Calculations on Tm3ScS6 [Ia-3] with r²SCAN yield an energy of formation of -2.3 eV/atom.
Calculations on Pt2Ga2Te5 [Pm, no. 6] with r²SCAN+rVV10 yield a net moment of 0.0 μB/atom.
With r²SCAN+rVV10, we obtain for BaSnSb2S6 [P21/m, no. 11] a volume of 24 Å³/atom.
With r²SCAN, we obtain for MgGa2GeO6 [P-1] an energy of formation of -2.2 eV/atom.
With r²SCAN+rVV10, we obtain for the (100) face of thallium bismuth selenide [Fd-3m, no. 227] an ionization energy of 4.7 eV.
Calculations on the (001) face of Fe4AlGeO8 [P21, no. 4] with r²SCAN yield a surface energy of 1.0 J/m2.
With r²SCAN, we obtain for the (001) face of tetragonal LiYO2 a surface energy of 0.8 J/m2.
With r²SCAN+U, we obtain for Cu2V3O6 [P-1, no. 2] a shear modulus of 38 GPa and a Young's modulus of 104 GPa.
Calculations on titanium(III) sulfide [Pbcn, no. 60] (spin polarisation off) with r²SCAN+rVV10 yield an energy of formation of -1.5 eV/atom.
With r²SCAN, we obtain for Ti5W3In2 [P4/mmm] a volume of 17 Å³/atom.
Calculations on LiV4TlC42S8 [P3, no. 143] with r²SCAN yield an energy of formation of -0.3 eV/atom.
Calculations on Mn2Sn2O5 [P21/c, no. 14] with r²SCAN+U+rVV10 yield an energy of formation of -1.8 eV/atom.
Calculations on Cs2NaOsO6 [P1, no. 1] with r²SCAN yield a density of 5.44 g/cm³, an energy above competing phases of 52 meV/atom and a cohesive energy of 4.16 eV/atom.
With r²SCAN, we obtain for Ag3B2 [P21/c, no. 14] a volume of 13 Å³/atom.
With r²SCAN, we obtain for Ca2PdZrO6 [P21] a calculated least direct gap of 1.50 eV.
Calculations on the (001) face of Zr4IrSi4 [C2/m, no. 12] with r²SCAN yield a surface energy of 1.9 J/m2.
With r²SCAN+rVV10, we obtain for HgBe4Se5 [P21, no. 4] an energy of formation of -0.8 eV/atom.
With r²SCAN, we obtain for cristobalite-type phosphorus oxynitride [I212121, no. 24] a shear modulus of 60 GPa and a Young's modulus of 133 GPa.
With r²SCAN, we obtain for BaV3Rh5 [C2/m] a largest atomic moment of 1.19 μB, a magnetisation of 0.00 T and a size of the spin polarisation at Fermi level of 0.00 %.
Calculations on the (121) face of PbZn2O4 [Imma, no. 74] with r²SCAN yield a surface energy of 1.0 J/m2.
With r²SCAN+rVV10, we obtain for Ag5Au3Te4 [I41, no. 80] an energy of formation of -0.1 eV/atom.
Calculations on AgBi3 [Cmce] with r²SCAN+rVV10 yield a density of 10.75 g/cm³, an energy above competing phases of 161 meV/atom, a cohesive energy of 2.54 eV/atom and a states at Fermi level of 0.50 per eV per atom.
Calculations on GaNbWO6 [P21, no. 4] with r²SCAN yield a density of 7.54 g/cm³, an energy above competing phases of 55 meV/atom and a cohesive energy of 6.17 eV/atom.
Calculations on silver selenite [P-3, no. 147] with r²SCAN+rVV10 yield a net moment of 0.0 μB/atom.
Calculations on YAl3O6 [C2/c, no. 15] with r²SCAN yield a density of 4.14 g/cm³, an energy above competing phases of 42 meV/atom and a cohesive energy of 6.64 eV/atom.
With r²SCAN+U, we obtain for Cu3NiO6 [Ibca, no. 73] a largest atomic moment of 1.20 μB, a magnetisation of 0.11 T and a size of the spin polarisation at Fermi level of 24 %.
Calculations on the (001) face of RuRe2O6 [Pbcn, no. 60] with r²SCAN yield a work function of 4.7 eV.
With r²SCAN, we obtain for TaCoSi2 [P1, no. 1] (remark: the magnetic order is undecided) a largest atomic moment of 0.08 μB, a magnetisation of 0.00 T, a size of the spin polarisation at Fermi level of 0.00 % and a lead of parallel spins over the best other order of 0.0 meV per magnetic atom.
Calculations on Fe6Al9Ge [P4/nmm, no. 129] with r²SCAN yield a net moment of 0.0 μB/atom.
Calculations on Cr2GaGe [Cmcm, no. 63] with r²SCAN yield an energy of formation of 0.0 eV/atom.
With r²SCAN, we obtain for Ba2Cu2Se3 [Cm, no. 8] a density of 5.05 g/cm³ and a cohesive energy of 4.14 eV/atom.
With r²SCAN, we obtain for gadolinium nitride [Fm-3m, no. 225] a density of 9.24 g/cm³, an energy above competing phases of -497 meV/atom, a cohesive energy of 6.18 eV/atom and a states at Fermi level of 0.03 per eV per atom. When GdN (Fm-3m) is measured, the density is 9.1 g/cm³ (cubic, theoretical density).